First-principles data

formula, system, functional, remark, result
3-layer GaSe in γ-type (AbbA BccB CaaC) stacking, "site order: bottom to top, uppercase = anion", DFT-LDA, not checked against measurements, out-of-plane distance between the interfacial atomic planes of layers 1 and 2 from the bottom 3.097 Å; out-of-plane distance between the interfacial atomic planes of layers 2 and 3 from the bottom 3.097 Å
"stack of α-In2Se3-type Ga2Se3 (fourfold side down), α-In2Se3-type Ga2Se3 (fourfold side down) and α-In2Se3-type Ga2Se3 (fourfold side up) (bottom to top) in AbBcA BaAcB AcBbA stacking", "site order: bottom to top, uppercase = anion", rev-vdW-DF2, "not checked against measurements; rough, as the gap is nearly or fully closed", out-of-plane distance between the interfacial atomic planes of layers 1 and 2 from the bottom 3.162 Å; out-of-plane distance between the interfacial atomic planes of layers 2 and 3 from the bottom 3.026 Å
a 3-layer stack of α-In2Se3 (fourfold side down) in AbBcA BcCaB CaAbC stacking, "sites lettered from the bottom, anions in capitals", optB86b-vdW, "not checked against measurements; rough, as the gap is nearly or fully closed", out-of-plane distance between the interfacial atomic planes of layers 1 and 2 from the bottom 2.907 Å; out-of-plane distance between the interfacial atomic planes of layers 2 and 3 from the bottom 2.904 Å
"stack of MoS2, MoS2 and WS2 (bottom to top) in AbA BaB CbC stacking", "stacking notation starts at the bottom, capitals mark anions, common in-plane lattice imposed on the layers", DFT-LDA, not checked against measurements, out-of-plane distance between the interfacial atomic planes of layers 1 and 2 from the bottom 2.923 Å; out-of-plane distance between the interfacial atomic planes of layers 2 and 3 from the bottom 2.913 Å
a 5-layer stack of WSe2 in AbA BcB CbC BcB AbA stacking, "sites lettered from the bottom, anions in capitals", optB86b-vdW, not checked against measurements, out-of-plane distance between the interfacial atomic planes of layers 1 and 2 from the bottom 3.198 Å; out-of-plane distance between the interfacial atomic planes of layers 2 and 3 from the bottom 3.188 Å; out-of-plane distance between the interfacial atomic planes of layers 3 and 4 from the bottom 3.188 Å; out-of-plane distance between the interfacial atomic planes of layers 4 and 5 from the bottom 3.198 Å
3-layer stack of InSe in AbbA BaaB AbbA stacking, "site order: bottom to top, uppercase = anion", DFT-LDA, not checked against measurements, out-of-plane distance between the interfacial atomic planes of layers 1 and 2 from the bottom 2.953 Å; out-of-plane distance between the interfacial atomic planes of layers 2 and 3 from the bottom 2.953 Å
5-layer MoS₂ with AbA BcB AbA CaC AcA stacking, "site order: bottom to top, uppercase = anion", optB86b-vdW, not checked against measurements, out-of-plane distance between the interfacial atomic planes of layers 1 and 2 from the bottom 3.036 Å; out-of-plane distance between the interfacial atomic planes of layers 2 and 3 from the bottom 3.035 Å; out-of-plane distance between the interfacial atomic planes of layers 3 and 4 from the bottom 3.036 Å; out-of-plane distance between the interfacial atomic planes of layers 4 and 5 from the bottom 3.060 Å
4-layer MoSe₂ with AbA BcB AbA BcB stacking, "site order: bottom to top, uppercase = anion", r2SCAN+rVV10, -, out-of-plane distance between the interfacial atomic planes of layers 1 and 2 from the bottom 3.251 Å; out-of-plane distance between the interfacial atomic planes of layers 2 and 3 from the bottom 3.245 Å; out-of-plane distance between the interfacial atomic planes of layers 3 and 4 from the bottom 3.254 Å
4-layer stack of H-MoTe2 in AbA CaC AcA CbC stacking, "site order: bottom to top, uppercase = anion", DFT-LDA, not checked against measurements, out-of-plane distance between the interfacial atomic planes of layers 1 and 2 from the bottom 3.338 Å; out-of-plane distance between the interfacial atomic planes of layers 2 and 3 from the bottom 3.292 Å; out-of-plane distance between the interfacial atomic planes of layers 3 and 4 from the bottom 3.338 Å
4-layer stack of WSi2N4 in AbBcBbA BcCaCcB AbBcBbA BcCaCcB stacking, "site order: bottom to top, uppercase = anion", DFT-LDA, not checked against measurements, out-of-plane distance between the interfacial atomic planes of layers 1 and 2 from the bottom 2.999 Å; out-of-plane distance between the interfacial atomic planes of layers 2 and 3 from the bottom 2.997 Å; out-of-plane distance between the interfacial atomic planes of layers 3 and 4 from the bottom 2.999 Å
5-layer stack of BN in Ab Bc Ab Bc Ab stacking, "site order: bottom to top, uppercase = anion", DFT-LDA, not checked against measurements, out-of-plane distance between the interfacial atomic planes of layers 1 and 2 from the bottom 3.226 Å; out-of-plane distance between the interfacial atomic planes of layers 2 and 3 from the bottom 3.228 Å; out-of-plane distance between the interfacial atomic planes of layers 3 and 4 from the bottom 3.228 Å; out-of-plane distance between the interfacial atomic planes of layers 4 and 5 from the bottom 3.226 Å
5-layer stack of WS2 in AbA BcB CaC AcA BaB stacking, "site order: bottom to top, uppercase = anion", DFT-LDA, not checked against measurements, out-of-plane distance between the interfacial atomic planes of layers 1 and 2 from the bottom 2.938 Å; out-of-plane distance between the interfacial atomic planes of layers 2 and 3 from the bottom 2.944 Å; out-of-plane distance between the interfacial atomic planes of layers 3 and 4 from the bottom 2.944 Å; out-of-plane distance between the interfacial atomic planes of layers 4 and 5 from the bottom 2.938 Å
3-layer stack of GaS in AbbA CaaC AccA stacking, "site order: bottom to top, uppercase = anion", optB86b-vdW, not checked against measurements, out-of-plane distance between the interfacial atomic planes of layers 1 and 2 from the bottom 3.121 Å; out-of-plane distance between the interfacial atomic planes of layers 2 and 3 from the bottom 3.151 Å
"3L MoSe₂/WSe₂/MoSe₂ (AbA BcB AbA, bottom → top)", "stacking notation starts at the bottom, capitals mark anions, common in-plane lattice imposed on the layers", optB86b-vdW, not checked against measurements, out-of-plane distance between the interfacial atomic planes of layers 1 and 2 from the bottom 3.184 Å; out-of-plane distance between the interfacial atomic planes of layers 2 and 3 from the bottom 3.184 Å